| Compound | Space group | Functional | Theoretical energy band gap [eV] |
|---|---|---|---|
| K(HF)(H₂PO₄) | P2₁/c, #14 | r²SCAN | 6.54 |
| Bi₃IrO₇ | P1̄, #2 | HSE06 | 0.60 |
| LaGdHf₂O₇ | Imma, #74 | HSE06 | 5.48 |
| RhPt₉Ga₂ | P4/mmm, #123 | r²SCAN | 0.00 |
| TlHgAlF₆ | Imma, #74 | HSE06 | 4.29 |
| C₁₄H₁₂CdN₄O₅S₂ | C2/c, #15 | HSE06 | 3.32 |
| K₂Li₂PaS₄ | C2/m, #12 | HSE06 | 2.21 |
| Ce4Rh4Si3 | C2/c | HSE06 | 0.00 |